Simulation summary

With PBEsol ΔSCF on r2SCAN+rVV10 geometries, we obtain for a Hf atom (in C6H19HfInN3O2; bonded to O and 3 N) of the adsorbed product of the step In-O-H* + Hf(NMe2)4 → In-O-Hf(NMe2)3* + HNMe2 (earlier: InMe3 binds at O-H and loses Me as CH4, then H2O replaces the grafted group's Me with OH, releasing CH4 (twice)) on (101) surface of α-cristobalite SiO2 with a single-silanol density of 4.9 nm⁻² (at a coverage of 0.61/nm²) (remark: its lab check passed, but had no case like this; its calibration, in a metal, may not carry over; the product may have lower forms; less sure for a transition metal in a compound) a core-level Hf 4f7/2 binding energy (from the vacuum level of the adsorbate-free surface, calibrated to one measured line) of 21.15 eV.

With HSE06 ΔSCF on r2SCAN+rVV10 geometries, we obtain for a surface Hf atom (bonded to 6 O, and to Cl of the adsorbate; 1.5 Å below the adsorbate-free surface's top heavy atom; one of 2 alike) beside reacted Si(nPr)Cl3 (split into C3H7Cl2Si (on Hf and O) and Cl (on Hf)) on surface-hydroxylated m-HfO2(-111) (2.3 OH_t and 2.3 OH_br per nm²) (at a coverage of 0.76/nm²) (remark: its lab check passed, but had no case like this; its calibration, in a metal, may not carry over; other products may be lower; less sure for a transition metal in a compound) a core-level Hf 4f7/2 binding energy (from the vacuum level of the adsorbate-free surface, calibrated to one measured line) of 21.40 eV.

With r2SCAN ΔSCF on r2SCAN+rVV10 geometries, we obtain for a Hf atom (in Cl3Hf; bonded to 3 Cl, and to 2 O of the surface) of the adsorbed product of the step O-H* + HfCl4 → O-HfCl3* + HCl on GaAs (110) face with all top gallium sites singly occupied by OH and all top arsenic sites singly occupied by hydrogen (at a coverage of 0.74/nm²) (remark: its lab check passed, but had no case like this; the surface is metastable, as it has a lower form; its calibration, in a metal, may not carry over; the product may have lower forms; less sure for a transition metal in a compound) a core-level Hf 4f7/2 binding energy (from the vacuum level of the adsorbate-free surface, calibrated to one measured line) of 21.36 eV.